Ag (Fm-3m), Nb substituting for Ag at the unstable stacking fault for 1/6[11-2] slip on (111) by r²SCAN -> magnetic moment of Nb at the site nearest the fault plane 1.60 μ_B, magnetic moment of the niobium atom at a site remote from the fault plane 1.45 μ_B